amorphous In-Ga-O with In:Ga = 1:5, O atom (bonded to 3 Ga; 3.66 Å from the defect) at interstitial H (charge -1; as a hydroxyl; nearest metals Ga at 2.3 Å, Ga at 2.5 Å, Ga at 2.6 Å, Ga at 2.7 Å and Ga at 2.9 Å) | r2SCAN meta-GGA (remark: not checked against measurements; a learned potential made the glass; metals trap two of the electrons, and in HSE06 such forms are almost never as stable as charge +1; includes a lasting rearrangement of the glass; without the cell's charged background, about 0.2 eV higher per unit of positive charge; with the core hole its sign may differ) | O 1s XPS binding energy shift (initial-state approximation) referenced to the mean of all O sites in the defect-free film -0.12 eV | initial-state O 1s core-level binding energy shift relative to the same atom in the defect-free structure -0.64 eV
amorphous oxide with a metal composition of In:Ga:Zn = 2:1:3, O atom (bonded to 1 In and 3 Zn; 3.15 Å from the defect) at an O vacancy holding one H (charge -1; as H on metal; the missing O was bonded to 2 In and 2 Zn; nearest metals Zn at 1.8 Å, Zn at 1.9 Å, In at 2.4 Å, In at 3.1 Å and Zn at 3.5 Å) | r2SCAN meta-GGA (remark: not checked against measurements; a learned potential made the glass; the structure isn't a minimum in HSE06; it may ionize in a larger cell; metals trap two of the electrons, and in HSE06 such forms are almost never as stable as charge +1; without the cell's charged background, about 0.2 eV higher per unit of positive charge; with the core hole its sign may differ) | O 1s XPS binding energy shift (initial-state approximation) referenced to the mean of all O sites in the defect-free film -0.35 eV | initial-state O 1s core-level binding energy shift relative to the same atom in the defect-free structure 0.06 eV
amorphous oxide with a metal composition of In:Ga:Zn = 1:3:2, O atom (bonded to 2 Ga and 1 Zn; 2.12 Å from the defect) at an O vacancy holding one H (charge +1; as H on metal; the missing O was bonded to 2 Ga and 1 Zn; nearest metals Ga at 1.8 Å, Zn at 2.0 Å, Ga at 2.8 Å, Zn at 3.3 Å and Ga at 3.5 Å) | r2SCAN meta-GGA (remark: not checked against measurements; a learned potential made the glass; includes a lasting rearrangement of the glass; without the cell's charged background, about 0.2 eV higher per unit of positive charge; with the core hole its sign may differ) | O 1s XPS binding energy shift (initial-state approximation) referenced to the mean of all O sites in the defect-free film 0.21 eV | initial-state O 1s core-level binding energy shift relative to the same atom in the defect-free structure 0.09 eV
amorphous Ga-Zn-O with Ga:Zn = 2:1, O atom (bonded to 3 Ga; 3.81 Å from the defect) at an O vacancy (charge +2; the missing O was bonded to 2 Ga and 1 Zn; nearest metals Zn at 2.6 Å, Zn at 3.0 Å, Ga at 3.1 Å, Ga at 3.2 Å and Ga at 3.6 Å) | r2SCAN meta-GGA (remark: not checked against measurements; a learned potential made the glass; without the cell's charged background, about 0.2 eV higher per unit of positive charge; with the core hole its sign may differ) | O 1s XPS binding energy shift (initial-state approximation) referenced to the mean of all O sites in the defect-free film 0.18 eV | initial-state O 1s core-level binding energy shift relative to the same atom in the defect-free structure 0.31 eV
amorphous In-Ga-Zn oxide (In:Ga:Zn = 3:2:1), O atom (bonded to 3 In; to 4 In without the defect; 2.40 Å from the defect) at an O vacancy holding two H (charge +2; as one H on metal and a hydroxyl; the missing O was bonded to 2 In, 1 Ga and 1 Zn; nearest metals Zn at 1.8 Å, Ga at 1.9 Å, In at 2.8 Å, In at 2.8 Å and In at 3.2 Å) | r2SCAN meta-GGA (remark: not checked against measurements; a learned potential made the glass; without the cell's charged background, about 0.2 eV higher per unit of positive charge; with the core hole its sign may differ) | O 1s XPS binding energy shift (initial-state approximation) referenced to the mean of all O sites in the defect-free film 0.10 eV | initial-state O 1s core-level binding energy shift relative to the same atom in the defect-free structure 0.34 eV
InGaZnO$_4$ (amorphous, quench rate = 3 K/ps), O atom (bonded to 1 In, 1 Ga and 2 Zn; 3.15 Å from the defect) at an O vacancy holding one H (charge -1; as H on metal; the missing O was bonded to 2 Ga and 2 Zn; nearest metals Ga at 1.6 Å, Zn at 1.7 Å, Zn at 2.0 Å, Ga at 2.5 Å and Zn at 3.4 Å) | r2SCAN meta-GGA (remark: not checked against measurements; a learned potential made the glass; it may ionize in a larger cell; metals trap two of the electrons, and in HSE06 such forms are almost never as stable as charge +1; without the cell's charged background, about 0.2 eV higher per unit of positive charge; with the core hole its sign may differ) | O 1s XPS binding energy shift (initial-state approximation) referenced to the mean of all O sites in the defect-free film 0.07 eV | initial-state O 1s core-level binding energy shift relative to the same atom in the defect-free structure -0.09 eV
amorphous Ga-Zn-O with Ga:Zn = 1:5, O atom (bonded to 1 Ga and 3 Zn; to 1 Ga and 2 Zn without the defect; 3.70 Å from the defect) at an O vacancy holding one H (charge +1; as H on metal; the missing O was bonded to 1 Ga and 3 Zn; nearest metals Ga at 1.7 Å, Zn at 2.0 Å, Zn at 2.3 Å, Zn at 2.4 Å and Zn at 3.4 Å) | r2SCAN meta-GGA (remark: not checked against measurements; a learned potential made the glass; without the cell's charged background, about 0.2 eV higher per unit of positive charge; with the core hole its sign may differ) | O 1s XPS binding energy shift (initial-state approximation) referenced to the mean of all O sites in the defect-free film 0.08 eV | initial-state O 1s core-level binding energy shift relative to the same atom in the defect-free structure 0.30 eV
amorphous oxide with a metal composition of In:Ga:Zn = 5:1:3, O atom (bonded to 3 In and 1 Zn; 3.69 Å from the defect) at an O vacancy (charge 0; the missing O was bonded to 4 In; nearest metals In at 1.8 Å, In at 1.9 Å, In at 1.9 Å, In at 3.6 Å and In at 3.7 Å) | r2SCAN meta-GGA (remark: not checked against measurements; a learned potential made the glass; with the core hole its sign may differ) | O 1s XPS binding energy shift (initial-state approximation) referenced to the mean of all O sites in the defect-free film 0.00 eV | initial-state O 1s core-level binding energy shift relative to the same atom in the defect-free structure -0.01 eV
amorphous In-Ga-O with In:Ga = 1:2, O atom (bonded to 1 In and 2 Ga; 3.64 Å from the defect) at interstitial H (charge +1; as a hydroxyl; nearest metals Ga at 2.4 Å, In at 2.6 Å, Ga at 3.1 Å, Ga at 3.2 Å and In at 3.2 Å) | r2SCAN meta-GGA (remark: not checked against measurements; a learned potential made the glass; includes a lasting rearrangement of the glass; without the cell's charged background, about 0.2 eV higher per unit of positive charge; with the core hole its sign may differ) | O 1s XPS binding energy shift (initial-state approximation) referenced to the mean of all O sites in the defect-free film 0.16 eV | initial-state O 1s core-level binding energy shift relative to the same atom in the defect-free structure -0.06 eV
amorphous oxide with a metal composition of In:Ga:Zn = 1:4:1, O atom (bonded to 1 In, 1 Ga and 1 Zn; 2.57 Å from the defect) at interstitial H (charge -1; as a hydroxyl; nearest metals Ga at 2.5 Å, Ga at 2.6 Å, In at 2.8 Å, Ga at 2.8 Å and Ga at 3.6 Å) | r2SCAN meta-GGA (remark: not checked against measurements; a learned potential made the glass; metals trap two of the electrons, and in HSE06 such forms are almost never as stable as charge +1; without the cell's charged background, about 0.2 eV higher per unit of positive charge; with the core hole its sign may differ) | O 1s XPS binding energy shift (initial-state approximation) referenced to the mean of all O sites in the defect-free film -0.29 eV | initial-state O 1s core-level binding energy shift relative to the same atom in the defect-free structure -0.13 eV
amorphous In-Zn oxide (In:Zn = 1:2), O atom (of a hydroxyl; neighbours In at 2.22 Å (which has 6 O), In at 2.26 Å (6 O), Zn at 2.29 Å (5 O); H at 0.973 Å; 0.97 Å from the defect) at interstitial H (charge +1; as a hydroxyl; nearest metals Zn at 2.3 Å, Zn at 2.5 Å, In at 2.7 Å, In at 2.7 Å and In at 2.7 Å) | r2SCAN meta-GGA (remark: not checked against measurements; a learned potential made the glass; without the cell's charged background, about 0.2 eV higher per unit of positive charge; with the core hole its sign may differ) | O 1s XPS binding energy shift (initial-state approximation) referenced to the mean of all O sites in the defect-free film 0.67 eV | initial-state O 1s core-level binding energy shift relative to the same atom in the defect-free structure 1.14 eV
amorphous In-Ga-Zn oxide (In:Ga:Zn = 4:1:1), O atom (bonded to 3 In and 1 Ga; 3.17 Å from the defect) at an O vacancy (charge 0; the missing O was bonded to 2 In and 1 Ga; nearest metals Ga at 1.6 Å, In at 1.8 Å, In at 2.5 Å, In at 3.3 Å and In at 3.5 Å) | r2SCAN meta-GGA (remark: not checked against measurements; a learned potential made the glass; with the core hole its sign may differ) | O 1s XPS binding energy shift (initial-state approximation) referenced to the mean of all O sites in the defect-free film 0.51 eV | initial-state O 1s core-level binding energy shift relative to the same atom in the defect-free structure 0.26 eV